DFT results

According to HSE06, Ba₄Fe₅Ga₃O₁₆ (P1, #1) has a magnetic moment of 0.2 μB/atom. According to r²SCAN, NaZnBi6 (R-3m) has a magnetic moment of 0.0 μB/atom. According to r²SCAN+D4, As₂TeSe₂ (P2₁/c, #14) has a density of 5.15 g/cm³ and an energy above competing phases of -3 meV/atom. At the r²SCAN level, the cubic potassium hexafluorosilicate (111) surface (Fm3̄m, #225) shows an ionization potential of 8.3 eV. At the PBEsol+DMFT at 600 K with a fixed double counting level, NiPt (R-3m) (double counting: fixed, bands: pbesol, kelvin: 600) shows a magnetic ions' share of the states at the poorer edge of the gap by DMFT, taken as 0 if there is no gap or a wide band sets it of 0.00 %. At the r²SCAN level, Sc₄SiS₃ (I4/mmm, #139) shows a volume of 18 Å³/atom. According to r²SCAN+rVV10, ZnRuF₇ (Cmmm, #65) has a volume of 12 Å³/atom. At the r²SCAN level, MgTi₂CN₂ (P3̄m1, #164) shows a shear modulus of 177 GPa and a Young's modulus of 423 GPa.